Computed values

We ran r²SCAN on VCoB (P-62m) and found that its J_s is 0.66 T and its spin polarization P at the Fermi energy is 47 %.